Calculated properties

Compound & System & Functional & Height h of O above the top atoms of the bare surface [Å] & O–Si NN distance [Å] & O–Ni NN distance [Å] & Bader charge on O [e] \\
\hline
atomic O on the Ni-terminated δ-Ni2Si(100) surface & axis order b < a < c, 1.9 nm⁻² of O, ground-state site & rev-vdW-DF2 & 0.88 & 1.64 & 1.86 & -1.26 \\